At the r2SCAN+rVV10 with HSE06 band edges level, P-3m1 PtSe2(0001) on P63mc AlN(0001)B, fit 3 (remark: this method failed a lab check: a barrier's change between two metals on one substrate) shows a Schottky barrier height for electrons of 4.22 eV and a Schottky barrier height for holes of 1.42 eV.
At the r2SCAN+rVV10 with HSE06 band edges level, the Sb (0001) [R3̄m]/MgI₂ (0001) [P3̄m1] interface (remark: this method failed a lab check: a barrier's change between two metals on one substrate) shows a Schottky barrier height for electrons of 1.23 eV and a Schottky barrier height for holes of 2.91 eV.
At the r2SCAN+rVV10 level, Im-3m W(100) on Pm-3m TiTc(100), fit 4 shows a work of separation per unit area of 9.55 J/m2, a shortest nearest-neighbor distance across the interface of 2.64 Å and a Φ(W) − Φ(TiTc) of 0.134 eV.
According to r2SCAN with HSE06 band edges, the Pt₃Ta–a-ZrO₂ interface (remark: a learned potential made the glass; doubtful) has a Schottky barrier height for holes of 3.33 eV.
At the r2SCAN+rVV10 level, a film of ZnS (110) [F4̄3m] on Bi₂Se₃O₁₀ (100) [C2/c] shows a work of separation per unit area of 0.346 J/m2, a shortest nearest-neighbor distance across the interface of 2.09 Å and an interfacial dipole of -0.329 eV.
According to r2SCAN+rVV10, Fm-3m KI(100) on P4/nmm Ba2OTe(001) has a work of separation per unit area of 0.420 J/m2, a shortest nearest-neighbor distance across the interface of 3.58 Å and an interfacial dipole of 0.0939 eV.
According to r2SCAN+rVV10, Pm-3m ScAl3(100) on Pnma SrRuO3(010) has a work of separation per unit area of 5.51 J/m2, a shortest nearest-neighbor distance across the interface of 1.97 Å and a Φ(ScAl₃) − Φ(SrRuO₃) of -1.18 eV.
According to DFT (r2SCAN), V2SiO4 (Fd-3m) has a bulk modulus K of 207 GPa.